Formula	Case	Theory	Remark	Nuclear quadrupole coupling constant C_Q of ¹⁷O [MHz]	η (EFG)
reduced-density amorphous InGaZnO4 (ρ = 5.53 g cm⁻³)	O atom (bonded to 2 Ga and 1 Zn; 3.18 Å from the defect) at an O vacancy (charge 0; the missing O was bonded to 1 In, 2 Ga and 1 Zn; nearest metals Zn at 1.5 Å, Ga at 1.7 Å, Ga at 2.3 Å, In at 2.4 Å and Ga at 3.7 Å)	r²SCAN	such values missed their lab check; a learned potential made the glass	5.28	0.76